{"formula": "reaction HCl* → Cl* + H* on Si-terminated tetragonal MoSi2(112) precovered with 3.2 Cl per nm²", "case": "cell cross-section 1.24 nm^2", "xc": "optB88-vdW//rev-vdW-DF2", "remark": "the same calculation in rev-vdW-DF2 missed its lab check on clean surfaces' barriers", "activation barrier from the adsorbed reactant [eV]": 0.43, "reverse activation barrier from the separately adsorbed products [eV]": 1.64, "energy of the transition state less that on the clean surface, both relative to the gas [eV]": 0.08}
{"formula": "H solute at the Rh(111)∥BLG coincidence-lattice interface", "case": "area per solute 0.81 nm², commensurate at 13:16 surface cells, twist angle of 13.9°, in-plane strains of -1.6% and -1.6% in the graphene", "xc": "r2SCAN+rVV10", "remark": "the same calculation in r2SCAN missed its lab check; an idealized interface, with no sites tried inside the graphene; the host has moments that may be an artifact", "Rice-Wang change in the work of separation per solute atom (negative if embrittling) (solute on the graphene fracture surface) [eV]": 1.93, "change in the work of separation per area (solute on the graphene fracture surface) [J/m²]": 0.38}
{"formula": "elementary step *SiHBr → *SiBr + *H on the Si/Ti-terminated (131) facet of TiSi2 (C54 structure, a < b < c)", "xc": "harmonic transition-state theory on rev-vdW-DF2", "remark": "this method missed its lab check on barriers; further bonds break past the saddle", "log10 of the forward rate constant in s⁻¹ (200 °C)": 6.2, "log10 of the forward rate constant in s⁻¹ (300 °C)": 7.6, "log10 of the forward rate constant in s⁻¹ (400 °C)": 8.5}
{"formula": "β-Ga2O3", "sg": "C2/m", "case": "vacancy of Ga, charge +1, spin 1, on the Ga site with 4 O at a mean 1.84 Å, about C1 symmetry, nucleus: Ga with 6 O at 1.90 to 2.12 Å, 1.97 Å from the atom with the most spin", "xc": "HSE06", "remark": "a lower, rearranged state exists; the state is in doubt; the isotropic part lacks core polarization", "isotropic ⁶⁹Ga hyperfine coupling a [MHz]": -41.6, "axial ⁶⁹Ga hyperfine coupling b (A∥ = a + 2b) [MHz]": -0.46}
{"formula": "wurtzite AlN with Lu on 8.33% of the cation sites", "case": "(0001) film at -1% biaxial strain, one quasi-random Al44Lu4N48 cell", "xc": "r2SCAN+rVV10", "remark": "this method missed its lab check", "optical permittivity perpendicular to c": 4.40, "optical permittivity along c": 4.60}
{"formula": "interstitial N at the coincidence interface of C54 TiSi2(001) with bcc Ta(110)", "case": "one solute atom every 1.18 nm², tantalum strained 1.6% and 0.2% to fit a 6:15 ratio of surface cells at 10.7° rotation, in the setting with a shortest and c longest", "xc": "RPBE", "remark": "not checked against measurements; an idealized interface, with no sites tried inside the Ta", "segregation energy from an interstitial site in bulk TiSi2 (negative if bound) (most stable site) [eV]": -3.10}
{"formula": "a-Al2O3 with a surface OH coverage of 7.2 per nm²", "case": "MoCl5 adsorbed on a full inhibitor layer of bis(dimethylamino)dimethylsilane (bound by SiMe2(NMe2)2 + H* → SiC4H12N* + C2H7N; 1.8 per nm²), simulation cell cross-section 1.11 nm²", "xc": "transition-state theory on rev-vdW-DF2//r2SCAN+rVV10", "remark": "not checked against measurements; it binds more strongly between the inhibitors; one patch of a glass that a learned potential made; the slab has a lower form; with estimated vibrations", "Arrhenius activation energy of molecular desorption (400 °C) [eV]": 0.47, "log10 of the rate constant of molecular desorption in s⁻¹ (250 °C)": 12.0, "log10 of the rate constant of molecular desorption in s⁻¹ (400 °C)": 13.0}
{"formula": "Si-N bond breaking by acid hydrolysis (H3O⁺ in water, Si3N4 cluster model Si(NH2)(OH)2-NHSiH3)", "case": "3 additional explicit water molecules, 1 M etchant, associative mechanism", "xc": "ωB97M-V/SMD//B3LYP-D4", "remark": "this method missed its lab check", "electronic energy of the third intermediate relative to the separated reactants (adduct) [kJ/mol]": -128.1, "electronic energy of the fourth transition state relative to the separated reactants (Si-N breaks) [kJ/mol]": -99.3, "electronic energy of the product complex relative to the separated reactants [kJ/mol]": -142.0}
{"formula": "the gas-phase ion-pair formation e⁻ + NiCpF → NiCp⁺ + F⁻ + e⁻", "xc": "PBE0-D3(BJ)//ωB97X-D3(BJ)", "remark": "not checked against measurements", "thermochemical threshold energy at 0 K [eV]": 8.71}
{"formula": "hydrolysis of the Si–H bond of SiH2F-H in water", "case": "3 additional explicit water molecules, pure water, associative mechanism", "xc": "LC-ωPBE-D3(BJ)/SMD//B3LYP-D4", "remark": "this method missed its lab check", "Gibbs energy barrier at 25 °C (largest rise from the reactants or any minimum reached first) [kJ/mol]": 70.9, "log10 of the Eyring rate per bond in s⁻¹ (25 °C, in pure water)": 0.4}
{"formula": "gaseous TaCl3", "case": "name: tantalum trichloride", "xc": "B2GP-PLYP-D3(BJ)//ωB97X-D3(BJ)", "remark": "not checked against measurements; a ground state's spin is unsure; spin-contaminated", "vertical electron affinity [eV]": 1.07}
{"formula": "4H-SiC", "case": "(V_C + F_C) complex, 4H polytype, charge 0, spin 1/2, on the quasi-cubic site of C and the quasi-cubic site of C, about C1 symmetry, nucleus: Si with 3 C at 1.83 to 1.86 Å, with the most spin", "xc": "r2SCAN on HSE06 geometries", "remark": "the isotropic part lacks core polarization", "isotropic ²⁹Si hyperfine coupling a [MHz]": -367, "axial ²⁹Si hyperfine coupling b (A∥ = a + 2b) [MHz]": -61.8}
{"formula": "reaction Cu(hfac)(cod)* + H* → Cu(cod)* + Hhfac* on Cu(111)", "case": "Hhfac: hexafluoroacetylacetone (enol), cod: 1,5-cyclooctadiene, hfac: hexafluoroacetylacetonate", "xc": "optB88-vdW//rev-vdW-DF2", "remark": "the same calculation in rev-vdW-DF2 missed its lab check; DFT didn't follow the whole path", "activation barrier from the separately adsorbed reactants [eV]": 0.67}
{"formula": "wurtzite Al0.67Sc0.33N doped with 16.7% Y on the cation sites", "case": "(0001) layer biaxially strained by -1%, one Al24Sc16Y8N48 quasirandom cell, no configurational averaging", "xc": "r2SCAN+rVV10", "density [g/cm³]": 3.806, "effective polar phonon frequency (perpendicular to c) [cm-1]": 562, "effective polar phonon frequency (along c) [cm-1]": 436}
{"formula": "the gas-phase silylation Ru(Me-amd)2(CO)2 + SiH4 → Ru(Me-amd)(SiH3)(CO)2 + HMe-amd", "case": "HMe-amd: N,N'-dimethylacetamidine, Me-amd: N,N'-dimethylacetamidinate", "xc": "transition-state theory with Eckart tunneling on ωB97M-V//ωB97X-D3(BJ)", "remark": "not checked against measurements", "log10 of the rate constant in cm³ molecule⁻¹ s⁻¹ (100 °C, high-pressure limit)": -23.2, "log10 of the rate constant in cm³ molecule⁻¹ s⁻¹ (200 °C, high-pressure limit)": -21.3, "log10 of the rate constant in cm³ molecule⁻¹ s⁻¹ (300 °C, high-pressure limit)": -20.0, "log10 of the rate constant in cm³ molecule⁻¹ s⁻¹ (400 °C, high-pressure limit)": -19.1}
{"formula": "*SiFI3 → *SiFI2 + *I on the Ni/Si-terminated NiSi(111) facet", "xc": "rev-vdW-DF2", "Si-I distance in the transition state (breaking bond) [Å]": 2.58, "magnitude of the transition state's imaginary frequency (rigid slab) [cm-1]": 12, "net Bader charge on the adsorbate in the transition state [e]": -0.13, "zero-point correction to the forward barrier [eV]": -0.02}